Calculated properties

Calculations on tetragonal Ir1 Ru1 (P4/mmm) (periodic 1/1 multilayer) with LDA (VWN) yield a computed band gap of 0.00 eV.